Simulation summary

At the B3LYP-D4/C-PCM level, the third transition state in the aqueous cleavage of the Si-H bond of Si(CH3)3-H (a cluster model of hydrogen-rich SiC or SiCO) by OH⁻ (3 further explicit waters, etchant at 1 mol/L, associative path; at this point: H transfer) shows a Si-H distance (bond to the leaving group) of 3.379 Å and a magnitude of the imaginary frequency of 836 cm-1.
According to B3LYP-D4/C-PCM, the second transition state in the aqueous oxidation of the Si-H bond of SiH(SiH3)2-H (a cluster model of silicon) by H2O2 (1 further explicit water, etchant at 1 mol/L, multistep oxidation; at this point: H-O forms, Si-H breaks and O-O breaks) has a Si-H distance (bond to the leaving group) of 1.538 Å and a magnitude of the imaginary frequency of 478 cm-1.
According to ωB97X-D3(BJ), an intermediate of the gas-phase oxidative addition Pt(CH3)2 + SiHCl3 → PtH(SiCl3)(CH3)2 (singlet, with both the old and the new bonds) has a Si-H distance (bond that the reaction breaks) of 1.64 Å, a Si-H Mayer bond order (bond that the reaction breaks) of 0.56, a Pt-Si distance (bond that the reaction forms) of 2.27 Å, a Pt-Si Mayer bond order (bond that the reaction forms) of 0.78, a Pt-H distance (bond that the reaction forms) of 1.74 Å and a Pt-H Mayer bond order (bond that the reaction forms) of 0.37.
At the ωB97X-D3(BJ) level, the pre-reaction complex of the gas-phase protolysis SiH2FN(CH3)2 + HF → SiHF2N(CH3)2 + H2 (singlet state) shows a Si-H distance (bond that the reaction breaks) of 1.48 Å, a Si-H Mayer bond order (bond that the reaction breaks) of 0.95, a H-F distance (bond that the reaction breaks) of 0.96 Å, a H-F Mayer bond order (bond that the reaction breaks) of 0.89, a Si-F distance (bond that the reaction forms) of 3.46 Å and a Si-F Mayer bond order (bond that the reaction forms) of 0.03.
At the ωB97X-D3(BJ) level, the transition state of the gas-phase protolysis SiH3N(CH3)2 + CH3C(O)OH → SiH2(N(CH3)2)(OC(CH3)(O)) + H2 (singlet path) shows a Si-H distance (breaking bond) of 1.68 Å, a Si-H Mayer bond order (breaking bond) of 0.51, a H-O distance (breaking bond) of 1.15 Å, a H-O Mayer bond order (breaking bond) of 0.55, a Si-O distance (forming bond) of 1.88 Å and a Si-O Mayer bond order (forming bond) of 0.66.
According to ωB97X-D3(BJ), the reaction of SiHF2N(CH3)2 with HF to form SiF3N(CH3)2 and H2 in the gas phase has a Si-H distance (reacting bond in the first reactant) of 1.47 Å, a Si-H Mayer bond order (reacting bond in the first reactant) of 0.96, a Hirshfeld charge on the Si in the first reactant of 0.52 e, a H-F distance (reacting bond in the second reactant) of 0.93 Å and a H-F Mayer bond order (reacting bond in the second reactant) of 0.97.
At the ωB97X-D3(BJ) level, the reaction of SiH3Br with H2 to form SiH4 and HBr in the gas phase shows a Si-H distance (new bond in the first product) of 1.48 Å, a Si-H Mayer bond order (new bond in the first product) of 0.96, a Hirshfeld charge on the Si in the first product of 0.29 e, a H-Br distance (new bond in the second product) of 1.42 Å and a H-Br Mayer bond order (new bond in the second product) of 0.99.
At the B3LYP-D4/C-PCM level, the third transition state in the aqueous oxidation of the Si-H bond of SiF3-H by H2O2 with NH3 (3 further explicit waters, etchant at 1 mol/L, its parts already together, multistep oxidation; at this point: H-O forms, Si-H breaks, O-O breaks and H transfer) shows a Si-H distance (bond to the leaving group) of 1.584 Å and a magnitude of the imaginary frequency of 732 cm-1.
According to ωB97X-D3(BJ), the gas-phase ligand exchange SiH2I2 + SiH2I2 → SiHI3 + SiH3I has a Si-H distance (reacting bond in the reactant) of 1.48 Å, a Si-H Mayer bond order (reacting bond in the reactant) of 0.94, a Si-I distance (reacting bond in the reactant) of 2.41 Å, a Si-I Mayer bond order (reacting bond in the reactant) of 1.18 and a Hirshfeld charge on the Si in the reactant of 0.24 e.
According to B3LYP-D4/C-PCM, the transition state in the aqueous cleavage of the Si-H bond of Si(OSiH3)2(SiH3)-H (a cluster model of silicon's native oxide) by acid hydrolysis with H3O⁺ (3 further explicit waters, etchant at 1 mol/L, direct path with no adduct; at this point: Si-O forms, Si-H breaks and 3 H transfers) has a Si-H distance (bond to the leaving group) of 1.708 Å, a magnitude of the imaginary frequency of 815 cm-1, a Si-O distance (forming bond) of 1.912 Å and an angle between the forming bond and the bond to the leaving group of 173 degrees.
According to B3LYP-D4/C-PCM, the transition state in the aqueous cleavage of the Si-H bond of Si-H at a corner of a ten-atom cage cut from silicon and capped with H, as on a (111) face (a cluster model of silicon) by HF with H3O⁺ (3 further explicit waters, etchant at 1 mol/L, its parts already together, direct path with no adduct; at this point: Si-F forms, Si-H breaks and H transfer) has a Si-H distance (bond to the leaving group) of 1.690 Å, a magnitude of the imaginary frequency of 937 cm-1, a Si-F distance (forming bond) of 1.738 Å and an angle between the forming bond and the bond to the leaving group of 80 degrees.
At the B3LYP-D4/C-PCM level, the intermediate in the aqueous cleavage of the Si-H bond of SiH2(SiH3)-H (a cluster model of silicon) by HF2⁻ with NH4⁺ (3 further explicit waters, etchant at 1 mol/L, its parts already together, associative path; at this point: adduct) shows a Si-H distance (bond to the leaving group) of 1.489 Å, a Si-F distance (new bond) of 1.946 Å and an angle between the new bond and the bond to the leaving group of 86 degrees.
At the B3LYP-D4/C-PCM level, the second transition state in the aqueous cleavage of the Si-H bond of Si(OSiH3)2(SiH3)-H (a cluster model of silicon's native oxide) by OH⁻ with N(CH3)4⁺ (3 further explicit waters, etchant at 1 mol/L, its parts already together, associative path; at this point: Si-H breaks) shows a Si-H distance (bond to the leaving group) of 2.333 Å and a magnitude of the imaginary frequency of 71 cm-1.
At the B3LYP-D4/C-PCM level, the third transition state in the aqueous cleavage of the Si-H bond of SiF3-H by F⁻ with NH4⁺ (3 further explicit waters, etchant at 1 mol/L, its parts already together, associative path; at this point: Si-H breaks and 3 H transfers) shows a Si-H distance (bond to the leaving group) of 1.647 Å and a magnitude of the imaginary frequency of 801 cm-1.